Calculated properties

DFT (PBEsol) run on YBiO4 in P2/c finished: electron band mass = 0.34 m0
vdW-DF-cx run on Y4Ir2AgAuC2 in I4/mmm (remark: doubtful: it includes the strain energy of another functional's geometry) finished: E_mix (ref. Y2IrAuC and Y2IrAgC, both P4/mmm) = -0.649 meV atom⁻¹
HSE12s run on CaZnP in C2/m, +1% uniaxial strain along [010] (remark: without LO-TO splitting) finished: highest-frequency Γ mode without LO–TO splitting = 287 1/cm
HSEsol run on ordered Si0.375Ge0.625 in Pmm2 finished: theoretical lowest direct band-gap energy E_dir = 1.120 eV
r2SCAN meta-GGA run on In4BAs4Sb in R3m finished: cell volume per atom = 26.5 Å³ per atom
SevenNet-0 (machine-learned potential) run on lithium strontium copper oxide LiSr2CuO4 in P4/mmm finished: polycrystalline shear modulus in the Voigt-Reuss-Hill approximation = 44.98 GPa, Hill Young's modulus EH = 115.1 GPa, elastic stiffness constant C11 = 203.4 GPa, elastic stiffness constant C12 = 52.01 GPa, elastic stiffness constant C13 = 33.42 GPa, elastic stiffness constant C33 = 151.2 GPa
r2SCAN meta-GGA run on tungsten ruthenium germanide WRu3Ge4 in R3 finished: cell volume per atom = 14.6 Å³ per atom
r2SCAN meta-GGA run on Ti2AgPdGa2 intermetallic in P-6m2 finished: basal-plane resistivity due to electron-phonon scattering at 300 K = 84.41 μΩ-cm, c-axis resistivity due to electron-phonon scattering at 300 K = 19.14 μΩ-cm, electron-phonon coupling constant λ = 0.644, electronic MFP λe (T = 300 K) = 2.695 nm
r²SCAN+D3(BJ) run on Cd2AlNO2 in Cmc21 (remark: doubtful) finished: static k value = 9.8
HLE17 run on barium strontium calcium silicide BaSrCa2Si2 in Pmn21 finished: harmonic mean of the directional hole effective masses = 0.570 m0
r2SCAN meta-GGA run on Ta4Au in I4/m finished: average DOS within approximately ±0.4 eV of the Fermi level = 0.816 states/eV per atom
HSEsol run on LaAgIn5 intermetallic in P4/mmm finished: bulk modulus B = 61 GPa